{"formula": "clean ruthenium (0001) surface", "case": "reaction [C2H3O2]* + Ru(EtCp)(dmpd) → dmpd* + [C2H3O2]Ru(EtCp)* (Ru(EtCp)(dmpd) = (2,4-dimethylpentadienyl)(ethylcyclopentadienyl)ruthenium) at a full inhibitor layer of acetic acid (bound by AcOH → C2H3O2* + ½ H2; 7.6 per nm²), 1.57 nm² supercell", "xc": "optB88-vdW//r2SCAN+rVV10", "remark": "not checked against measurements; a surface atom is drawn up, over an unknown barrier; from a constrained structure, not a true saddle; its electronic state is in doubt", "ETS − E(separated reactants) [eV]": 7.46, "transition-state energy relative to the adsorbed state [eV]": 8.10}
{"formula": "amorphous SiO2 slab bearing 4.1 surface Si-CH3 groups per nm²", "case": "reaction RuO4 → RuO4* (with its Ru=O added across a bond of the surface's Si, which opens), 1.45 nm² supercell", "xc": "rev-vdW-DF2//r2SCAN+rVV10", "remark": "r2SCAN+rVV10 missed its lab check on barriers; may include the release of crowding strain; one patch of a glass that a learned potential made; the slab may have a lower form", "ETS − E(separated reactants) [eV]": 1.37}
{"formula": "amorphous Si3N4, surface groups: 4.3 NH2/nm² + 4.3 NH/nm²", "case": "reaction [C6H4N3]* + Hf(NMe2)4 → NMe2* + [C6H4N3]Hf(NMe2)3 (Hf(NMe2)4 = tetrakis(dimethylamido)hafnium) at a full inhibitor layer of benzotriazole (bound by benzotriazole + NH2* → C6H4N3* + NH3; 3.4 per nm²), less one molecule per cell,, 1.16 nm² supercell", "xc": "r2SCAN+rVV10", "remark": "not checked against measurements; from a constrained structure, not a true saddle; its edge-sharing tetrahedra may be unusually reactive; one patch of a glass that a learned potential made; the slab has a lower form; the top may be a constrained point on the way into the layer", "ETS − E(separated reactants) [eV]": 0.69}